Calculated properties

formula	space group	case	functional	remark	result
InGaZnO4 in the amorphous state	-	O atom (bonded to 2 In, 1 Ga and 1 Zn; to 1 In, 1 Ga and 1 Zn without the defect; 3.87 Å from the defect) at an O vacancy holding one H (charge -1; as H on metal; the missing O was bonded to 2 In and 2 Zn; nearest metals Zn at 1.6 Å, Zn at 2.2 Å, In at 2.3 Å, In at 2.6 Å and Zn at 3.1 Å)	r²SCAN	such values missed their lab check; a learned potential made the glass; it may ionize in a larger cell; metals trap two of the electrons, and in HSE06 such forms are almost never as stable as charge +1; includes a lasting rearrangement of the glass	quadrupole coupling C_Q of ¹⁷O 3.52 MHz; field-gradient asymmetry η 0.27
an antiparallel bilayer of PtSe2 on GaSe in AbbA BaC stacking	-	sites lettered from the bottom, anions in capitals, strained to a common lattice	HSE06 on r2SCAN+rVV10 geometries	not checked against measurements	calculated band gap 1.8 eV
gaseous SeCl2	-	name: selenium dichloride	ωB97X-D3(BJ)	-	Se-Cl distance (center to ligand) 2.140 Å; Cl-Se-Cl angle 101 degrees
gas-phase reaction [Ga(NHMe)3]2 → 2 Ga(NHMe)3	-	-	CCSD(T)//PBE0-D3(BJ)	not checked against measurements	dissociation enthalpy at 298 K 172.6 kJ/mol
amorphous In-Zn oxide (In:Zn = 5:1)	-	O atom (bonded to 4 In at 2.14 to 2.32 Å), defect-free, quenched sample 1	r2SCAN with semicore states	such values missed their lab check; a learned potential made the glass	quadrupole coupling C_Q of ¹⁷O -1.78 MHz
ZnO (P63mc) with Ti on 6.25% of the Zn sites (2.6×10²¹ cm⁻³)	-	periodic array of neutral dopants, at the undoped r2SCAN lattice, no spin-orbit coupling	r²SCAN	the same calculation in HSE06 missed its lab check	calculated change in the band gap on doping (between the host-like band edges) 0.017 eV
α-cristobalite SiO2(101) with 4.9 single silanols per nm²	-	band of the O-H stretch of weakly hydrogen-bonded OH bonded to Hf and Si (one mode per cell) at the reacting site after the step Hf-O-H* + HfCl4 → Hf-O-HfCl3* + HCl (earlier: HfCl4 binds at O-H and loses Cl as HCl, then H2O replaces the grafted group's Cl with OH, releasing HCl (three times)), 1.6 nm² cell	PBEsol	not checked against measurements; the product may have lower forms	infrared intensity (per cell, field normal to the surface) 23 km/mol
gas-phase dissociation TeHEt → TeEt + H	-	-	B2GP-PLYP-D3(BJ)//ωB97X-D3(BJ)	not checked against measurements	bond dissociation energy at 0 K 2.62 eV
pristine TiN(100)	-	reaction [C4H7O]* + Ru(PhEt)(Et-chd) → [C4H7O]Ru(PhEt)* + Et-chd (Ru(PhEt)(Et-chd) = (1-ethyl-1,4-cyclohexadiene)(ethylbenzene)ruthenium) at a full inhibitor layer of butanal (bound by butanal → C4H7O* + ½ H2; 5.6 per nm²), 1.78 nm² cell, gas at 10 Pa	transition-state theory on optB88-vdW//r2SCAN+rVV10	not checked against measurements; from a constrained structure, not a true saddle; its electronic state is in doubt; the final products' energy is unknown; with estimated vibrations	log10 of the net rate per site in s⁻¹, ignoring competing reactions (150 °C) -52.9; log10 of the net rate per site in s⁻¹, ignoring competing reactions (250 °C) -43.0; log10 of the net rate per site in s⁻¹, ignoring competing reactions (350 °C) -36.3
gas-phase dissociation disilazane → SiH3NH + SiH3	-	-	ωB97M-V//ωB97X-D3(BJ)	not checked against measurements	bond dissociation energy at 0 K 4.66 eV
amorphous carbon-doped silicon oxide (SiCOH) with a methyl/Si molar ratio of one third (represented by Si30C10O55H30)	-	reaction Si-CH3 + H2 → Si-H + CH4 of one molecule with one Si-CH3 bond, at one 1.83 Å bond picked as typical, with the attacked Si bonded to 3 O and 1 C, and the leaving C to 3 H and 1 Si at angles of 110°, 111° and 112° to the bond	r2SCAN on r2SCAN+rVV10 geometries	barely checked against measurements; the glass is a bond-switching model; other bonds change too; probably about 0.2 eV too low, to judge by coupled cluster on molecules	transition-state energy (relative to the free gas and the empty glass) 3.01 eV; activation barrier (from the molecule's lowest state beside the bond) 2.94 eV
In/Ta co-substituted Pca2₁ Hf0.5Zr0.5O2 (In on 12.5% of cation sites, Ta on 12.5% of cation sites)	-	stress-free, one quasi-random Hf12Zr12In4Ta4O64 cell, lowest unconstrained path found for polarization reversal in 32 formula units	HSE06 on r2SCAN+rVV10 geometries	not checked against measurements	switching barrier 44.0 meV per formula unit
gas-phase reaction Zn(OiPr)2 + H2S → Zn(OiPr)(SH) + iPrOH	-	-	ωB97M-V//PBE0-D3(BJ)	not checked against measurements; the reactants first form a complex; the barrier from the reactants' complex may be much higher	activation enthalpy at 298 K (one step, from separated reactants) -14.7 kJ/mol; Gibbs energy of activation at 298 K and 1 bar (one step, from separated reactants) 33 kJ/mol; Gibbs energy of activation at 500 K and 1 bar (one step, from separated reactants) 66 kJ/mol; Gibbs energy of activation at 700 K and 1 bar (one step, from separated reactants) 98 kJ/mol
a-GaZnO (Ga:Zn = 1:2)	-	Ga atom (neighbours O at 1.85, 1.93, 1.97 and 1.99 Å; H at 1.95 Å; nearest metal Zn at 2.90 Å; 1.95 Å from the defect) at interstitial H (charge 0; as H on metal; nearest metals Zn at 1.7 Å, Ga at 1.9 Å, Ga at 2.7 Å, Zn at 2.9 Å and Ga at 2.9 Å)	LAK on r2SCAN geometries	a learned potential made the glass; the structure isn't a minimum in HSE06; the isotropic part lacks core polarization; this form is never the stable one in HSE06	isotropic ⁶⁹Ga hyperfine coupling -111 MHz; principal ⁶⁹Ga hyperfine value (smallest in size) -100 MHz; principal ⁶⁹Ga hyperfine value (middle in size) -115 MHz; principal ⁶⁹Ga hyperfine value (largest in size) -120 MHz
amorphous oxide with a metal composition of In:Ga:Zn = 1:2:1	-	O atom (bonded to 1 In, 1 Ga and 1 Zn at 1.92 to 2.03 Å), defect-free, quenched sample 3	HSE06 on r2SCAN geometries	such values missed their lab check; a learned potential made the glass	quadrupole coupling C_Q of ¹⁷O 3.76 MHz
H interstitial close to the Si(001)/Si3N4 interface	-	2.1 Å into the Si from interface 1, bonded to 1 Si at charge +1, bonded to 1 Si at charge -1	r²SCAN	one site in one model; shallow levels aren't counted; its depth differs with its charge	stable charge with the Fermi level at the VBM of Si 1 e; stable charge with the Fermi level at the CBM of Si 0.00 e
gaseous Fe(dmbd)	-	name: (2,3-dimethylbutadiene)iron	ωB97M-V without VV10//ωB97X-D3(BJ)	-	dipole moment 1.13 D
gaseous TiCpBr3	-	name: tribromo(cyclopentadienyl)titanium	binary-encounter-Bethe (BEB) theory on Hartree-Fock orbitals with an ωB97M-V threshold	not checked against measurements; Hartree-Fock's electronic state may differ from DFT's	total electron-impact ionization cross section at 70 eV 24.7 Å²; total electron-impact ionization cross section at 100 eV 23.6 Å²; total electron-impact ionization cross section at 200 eV 18.3 Å²; total electron-impact ionization cross section at 500 eV 10.6 Å²; total electron-impact ionization cross section at 1000 eV 6.37 Å²
gas-phase abstraction Ti(N(CH3)2)4 + H → Ti(CH3NCH2)(N(CH3)2)3 + H2	-	-	ωB97M-V//ωB97X-D3(BJ)	this method missed its lab check on transition metals' reaction enthalpies	reaction enthalpy at 298 K -68.9 kJ/mol; Gibbs energy of reaction at 100 °C and 1 bar -81.1 kJ/mol; Gibbs energy of reaction at 200 °C and 1 bar -84.2 kJ/mol; Gibbs energy of reaction at 300 °C and 1 bar -87.4 kJ/mol; Gibbs energy of reaction at 400 °C and 1 bar -90.6 kJ/mol
*Al(N(CH3)2)2Cl → *Al(N(CH3)2)2 + *Cl on γ-TiAl(110) (Al-terminated)	-	-	harmonic transition-state theory on rev-vdW-DF2	this method missed its lab check on barriers	log10 of the forward rate constant in s⁻¹ (200 °C) 8.8; log10 of the forward rate constant in s⁻¹ (300 °C) 9.5; log10 of the forward rate constant in s⁻¹ (400 °C) 10.1; log10 of the backward rate constant in s⁻¹ (300 °C, per site at unit coverages) 11.4; log10 of the reaction probability per collision from the gas (300 °C) 0.0
surface reaction CC(O)CHC(CF3)O_ads → CHC(CF3)O_ads + CCO_ads over Ru(0001)	-	-	r2SCAN+rVV10//rev-vdW-DF2	the same calculation in rev-vdW-DF2 missed its lab check	activation barrier from the adsorbed reactant 0.70 eV
tetragonal (P42/nmc) ZrO2 co-doped with Y on 6.25% and Sc on 6.25% of the cation sites, with compensating vacancies on 3.12% of the O sites	-	stress-free, one quasi-random Zr28Y2Sc2O62 cell	PBEsol	not checked against measurements	shortest edge of the pseudocubic cell 5.090 Å; middle edge of the pseudocubic cell 5.099 Å; longest edge of the pseudocubic cell 5.123 Å
antiparallel-stacked ZrSe2 bilayer (interlayer sliding, AbC AcB → AbC BaC)	-	under a vertical pressure of 4 GPa, sites lettered from the bottom, anions in capitals	optB86b-vdW	not checked against measurements; sensitive to the choice of valence shells	energy of a shear domain wall (Frenkel-Kontorova model) 1.027 eV/nm; energy of a tensile domain wall (Frenkel-Kontorova model) 1.616 eV/nm; width of a tensile domain wall (Frenkel-Kontorova model) 4.10 nm
Ta2C	P-3m1	Al migration by the vacancy mechanism, on Ta's site, paired with a vacancy of Ta, rich limits set by the pure elements or spontaneous vacancies, ignoring other compounds	optB86b-vdW on r2SCAN geometries	the same calculation in r2SCAN missed its lab check; diffusion in real samples may be far faster	activation energy of diffusion with equilibrium vacancies (Ta-rich) 8.20 eV; activation energy of diffusion with equilibrium vacancies (C-rich) 7.20 eV